Calculated properties

As2GeHf6 (P31m), Nb_Hf (12-fold site), 1/18 substitution | r²SCAN | density of states within about 0.4 eV of the Fermi level: 0.493 states/eV per atom
Sc5AsSe4 (Immm), neutral Se-on-Sc antisite (site 2 of 3), 30-atom cell | DFT-LDA | density of states within about 0.4 eV of the Fermi level: 0.435 states/eV per atom